Computed values

Calculations on a (100)-oriented surface of LaNi2P2 (space group I4/mmm) (film 8.0 angstroms in thickness) with r2SCAN yield a WF of 3.93 eV.
Calculations on Ba2CaHf3O9 (space group Amm2) with r2SCAN (remark: doubtful: it includes the strain energy of another functional's geometry) yield a formation enthalpy of -3.67 eV atom⁻¹.
With PBEsol, we obtain for a (11-20)-oriented surface of WC-type chromium monocarbide (film 4.0 angstroms in thickness) (remark: doubtful) a mean density of states in a window of roughly ±0.2 eV centred on EF of 0.858 states/eV per atom.
Calculations on a (100)-oriented surface of zirconium silicon sulfide (space group P4/nmm) (film 5.3 angstroms in thickness) with r2SCAN yield a surface formation energy of 1.88 J/m².
Calculations on a (110)-oriented surface of ThSi2-type barium digermanide (space group I41/amd) (film 8.3 angstroms in thickness) with PW91 yield a WF of 3.15 eV.
Calculations on InGaSSe (space group R3m) with SevenNet-0+D3(BJ) (machine-learned potential) (remark: without LO-TO splitting) yield a highest-frequency Γ mode without LO–TO splitting of 275 1/cm.
With r2SCAN, we obtain for TiAl2 (space group I41/amd) a mean density of states in a window of roughly ±0.4 eV centred on EF of 0.410 states/eV per atom.
Calculations on a P_Se center in Pb3SnSeTe3 (space group P4/mmm) (1 in every 4 substituted) with PET-OMAD-S (machine-learned potential) yield a substitution energy of 1.34 eV.
With optB88-vdW, we obtain for a (11-20)-oriented surface of PbMgSSe (space group R3m) (film 6.0 angstroms in thickness) an electron affinity (EA) of 3.84 eV.
With PBE, we obtain for a (001)-oriented surface of HfZr2N3 (space group Immm) (film 9.6 angstroms in thickness) a WF of 2.69 eV.
Calculations on Tl3NSe2S (space group Cm) with PET-MAD-S 1.6 (machine-learned potential) (remark: doubtful: it relaxed to a cell whose proportions differ from the given one's by over 8%) yield a highest Gamma-point phonon wavenumber of the calculated cell of 634.0 1/cm and an excess enthalpy over a mechanical mixture of R3m Tl3NSe3 and R3m Tl3NS3 of -0.945 meV atom⁻¹.
With LDA (VWN), we obtain for the (111) surface of PdPt3 (space group Pm-3m) (6.9 Å film) (remark: doubtful: it includes the strain energy of another functional's geometry) a surface formation energy of 2.17 J/m².
With r2SCAN, we obtain for a neutral V_Co center in Co3NiSi8 (space group Pm-3m) (pure-element reservoirs, 24-atom supercell) an E_form of 2.84 eV.
With LDA, we obtain for a (11-20)-oriented surface of ordered HgS0.5Se0.5 (space group P3m1) (film 4.3 angstroms in thickness) an electron affinity (EA) of 4.36 eV.
With revPBE+D3(BJ), we obtain for a (110)-oriented surface of ordered Sn0.5Si0.5O2 (space group C2221) (film 10.5 angstroms in thickness) a calculated direct band gap of 2.549 eV.
With PBE, we obtain for a neutral V_O center (site 1 of 4) in MgZn5O6 (space group R3) (pure-element reservoirs, 24-atom supercell) an E_form of 4.19 eV.